Formula	Case	Functional	Remark	Initial-state ΔBE(Zn 1s) vs. the Zn mean in the defect-free film [eV]	Initial-state zinc 1s core-electron binding energy minus that of the same atom without the defect [eV]
a-InGaZnO₄ cooled at a rate of 270 × 10¹² K/s	Zn atom (bonded to 4 O; 3.38 Å from the defect) at an O vacancy holding one H (charge +1; as H on metal; the missing O was bonded to 1 In, 1 Ga and 2 Zn; nearest metals Ga at 1.9 Å, Zn at 2.0 Å, In at 2.1 Å, Zn at 2.6 Å and Ga at 3.5 Å)	r2SCAN	not checked against measurements; a learned potential made the glass; without the cell's charged background, about 0.2 eV higher per unit of positive charge; with the core hole its sign may differ	0.28	-0.03